First-principles data

Q: What does optB88-vdW//r2SCAN+rVV10 give for the reaction O-H* + Ru(cymene)(chd) → O-Ru(chd)(cymene·H)* (Ru(cymene)(chd) = (1,3-cyclohexadiene)(p-cymene)ruthenium) at a full inhibitor layer of acetic acid (bound by AcOH + OH* → C2H3O2* + H2O; 3.4 per nm²), less one molecule per cell, on amorphous SiO2 surface bearing 4.1 OH groups per nm² (1.45 nm² cell) (remark: not checked against measurements; an unconfirmed saddle; one patch of a glass that a learned potential made; the slab has a lower form)?
A: The ΔETS (vs. separated reactants) is 0.63 eV, the barrier height measured from the adsorbed state is 1.84 eV and the transition-state destabilization by the inhibitor (positive if raised), inhibited minus uninhibited surface at their respective best sites is 0.70 eV.

Q: What does rev-vdW-DF2//r2SCAN+rVV10 give for the reaction [C5H7O2]* + HfCp(OMe)3 → OMe* + [C5H7O2]Hf(C5H5)(OMe)2* (HfCp(OMe)3 = (cyclopentadienyl)trimethoxohafnium) at a full inhibitor layer of acetylacetone (enol) (bound by Hacac → C5H7O2* + ½ H2; 2.7 per nm²) on W (110), bare (1.48 nm² cell) (remark: not checked against measurements)?
A: The ΔETS (vs. separated reactants) is 1.88 eV, the barrier height measured from the adsorbed state is 2.42 eV and the adsorbed-product state energy with respect to the isolated reactants is 0.85 eV.